With r2SCAN+rVV10, we obtain for monoclinic C6H5NS4 in P2_1/c, monoclinic an average partial charge on carbon by Bader partitioning of -0.04 e, an average partial charge on hydrogen by Bader partitioning of 0.11 e, an average partial charge on nitrogen by Bader partitioning of -1.33 e and an average partial charge on sulfur by Bader partitioning of 0.25 e.
Calculations on Ti4Ni2Ga5 in P2/m with r2SCAN meta-GGA yield an average partial charge on titanium by Bader partitioning of 1.24 e, an average partial charge on nickel by Bader partitioning of -1.05 e and an average partial charge on gallium by Bader partitioning of -0.58 e.
Calculations on Y4SbSe2 in Cmcm with r2SCAN+rVV10 yield an average partial charge on yttrium by Bader partitioning of 1.41 e, an average partial charge on antimony by Bader partitioning of -2.09 e and an average partial charge on selenium by Bader partitioning of -1.78 e.
With r2SCAN meta-GGA, we obtain for Ru3CuGa4 in Pmmm an average partial charge on ruthenium by Bader partitioning of -0.63 e, an average partial charge on copper by Bader partitioning of -0.09 e and an average partial charge on gallium by Bader partitioning of 0.49 e.
Calculations on hexagonal Ca3CuIn3Ge2 in P-62m, hexagonal with r2SCAN meta-GGA yield an average partial charge on calcium by Bader partitioning of 1.36 e, an average partial charge on copper by Bader partitioning of -0.72 e, an average partial charge on indium by Bader partitioning of -0.18 e and an average partial charge on germanium by Bader partitioning of -1.41 e.
Calculations on tetragonal Sr2Au4AlGe3 in P-4m2, tetragonal with r2SCAN meta-GGA yield an average partial charge on strontium by Bader partitioning of 1.43 e, an average partial charge on gold by Bader partitioning of -1.16 e, an average partial charge on aluminum by Bader partitioning of 1.57 e and an average partial charge on germanium by Bader partitioning of 0.07 e.
With r2SCAN meta-GGA, we obtain for La14Co3Pt6 in P3m1 an average partial charge on lanthanum by Bader partitioning of 1.17 e, an average partial charge on cobalt by Bader partitioning of -1.53 e and an average partial charge on platinum by Bader partitioning of -1.97 e.
Calculations on orthorhombic BaPd2Ge in Pmmn, orthorhombic with r2SCAN meta-GGA yield an average partial charge on barium by Bader partitioning of 1.29 e, an average partial charge on palladium by Bader partitioning of -0.60 e and an average partial charge on germanium by Bader partitioning of -0.09 e.
With r2SCAN meta-GGA, we obtain for Tl2Mo2O7 in P-1 an average partial charge on thallium by Bader partitioning of 0.86 e, an average partial charge on molybdenum by Bader partitioning of 2.74 e and an average partial charge on oxygen by Bader partitioning of -1.03 e.
With r2SCAN meta-GGA, we obtain for LaPtAl in P-62m an average partial charge on lanthanum by Bader partitioning of 1.46 e, an average partial charge on platinum by Bader partitioning of -2.48 e and an average partial charge on aluminum by Bader partitioning of 1.02 e.
With r2SCAN+rVV10, we obtain for monoclinic NiPt3Te8 in C2/m, monoclinic an average partial charge on nickel by Bader partitioning of 0.14 e, an average partial charge on platinum by Bader partitioning of -0.45 e and an average partial charge on tellurium by Bader partitioning of 0.15 e.
Calculations on tetragonal SrMn2Ge2 in I4/mmm, tetragonal with r2SCAN meta-GGA yield an average partial charge on strontium by Bader partitioning of 1.38 e, an average partial charge on manganese by Bader partitioning of 0.48 e and an average partial charge on germanium by Bader partitioning of -1.17 e.
With r2SCAN meta-GGA, we obtain for Sc3Ni2Ag in P4/mmm an average partial charge on scandium by Bader partitioning of 1.49 e, an average partial charge on nickel by Bader partitioning of -1.61 e and an average partial charge on silver by Bader partitioning of -1.25 e.
With r2SCAN meta-GGA, we obtain for cubic SrCaPdAg in F-43m, cubic an average partial charge on strontium by Bader partitioning of 1.29 e, an average partial charge on calcium by Bader partitioning of 1.34 e, an average partial charge on palladium by Bader partitioning of -1.52 e and an average partial charge on silver by Bader partitioning of -1.11 e.
Calculations on monoclinic C2H12F4N2O2V in P2_1, monoclinic with r2SCAN+U+rVV10 yield an average partial charge on nitrogen by Bader partitioning of -1.15 e, an average partial charge on hydrogen by Bader partitioning of 0.39 e, an average partial charge on vanadium by Bader partitioning of 2.24 e, an average partial charge on carbon by Bader partitioning of 0.30 e, an average partial charge on oxygen by Bader partitioning of -1.11 e and an average partial charge on fluorine by Bader partitioning of -0.76 e.
With r2SCAN meta-GGA, we obtain for rhombohedral CaMgAu4Zn2 in R-3m, rhombohedral an average partial charge on calcium by Bader partitioning of 1.45 e, an average partial charge on magnesium by Bader partitioning of 1.63 e, an average partial charge on gold by Bader partitioning of -1.00 e and an average partial charge on zinc by Bader partitioning of 0.46 e.
With r2SCAN meta-GGA, we obtain for tetragonal Y2IrPd in P4/mmm, tetragonal an average partial charge on yttrium by Bader partitioning of 1.67 e, an average partial charge on iridium by Bader partitioning of -1.94 e and an average partial charge on palladium by Bader partitioning of -1.40 e.
With r2SCAN+U, we obtain for monoclinic Ti3GeO7 in P2_1/m, monoclinic an average partial charge on titanium by Bader partitioning of 2.39 e, an average partial charge on germanium by Bader partitioning of 1.37 e and an average partial charge on oxygen by Bader partitioning of -1.22 e.
With r2SCAN meta-GGA, we obtain for orthorhombic Rb7Au5H2 in Immm, orthorhombic an average partial charge on rubidium by Bader partitioning of 0.73 e, an average partial charge on gold by Bader partitioning of -0.88 e and an average partial charge on hydrogen by Bader partitioning of -0.35 e.
With r2SCAN meta-GGA, we obtain for orthorhombic PdPt2Zn in Cmmm, orthorhombic an average partial charge on palladium by Bader partitioning of 0.06 e, an average partial charge on platinum by Bader partitioning of -0.38 e and an average partial charge on zinc by Bader partitioning of 0.71 e.
Calculations on triclinic AgPbAsO4 in P-1, triclinic with r2SCAN meta-GGA yield an average partial charge on silver by Bader partitioning of 0.62 e, an average partial charge on lead by Bader partitioning of 1.47 e, an average partial charge on arsenic by Bader partitioning of 2.79 e and an average partial charge on oxygen by Bader partitioning of -1.22 e.
With r2SCAN+U, we obtain for orthorhombic Mn2OF3 in Cmcm, orthorhombic an average partial charge on manganese by Bader partitioning of 1.80 e, an average partial charge on oxygen by Bader partitioning of -1.19 e and an average partial charge on fluorine by Bader partitioning of -0.80 e.
Calculations on tetragonal LaMn2Al2C in P4/mmm, tetragonal with r2SCAN meta-GGA yield an average partial charge on lanthanum by Bader partitioning of 1.34 e, an average partial charge on manganese by Bader partitioning of -0.01 e, an average partial charge on aluminum by Bader partitioning of 0.05 e and an average partial charge on carbon by Bader partitioning of -1.42 e.
With r2SCAN meta-GGA, we obtain for Y2Ni3RuSi4 in P-4m2 an average partial charge on yttrium by Bader partitioning of 1.74 e, an average partial charge on nickel by Bader partitioning of -0.84 e, an average partial charge on ruthenium by Bader partitioning of -1.22 e and an average partial charge on silicon by Bader partitioning of 0.07 e.